Task: estimate the optB88-vdW//rev-vdW-DF2 result for the reaction Ni(CO)* → Ni* + CO* on Si-terminated NiSi2(111) precovered with 15.6 Ni per nm² (1.15 nm² cell) (remark: this method puts whole depositions too far uphill).
Answer: reaction energy (each species adsorbed separately) 0.30 eV